First-principles data

Formula & Symmetry & Case & Functional & Surface formation energy [J/m2] \\
\hline
tetragonal ordered Zr0.2Ti0.8N(110) slab & I4/mmm, #139 & film thickness 4.3 Å & PET-MAD-S 1.6 (machine-learned potential) & 1.49 \\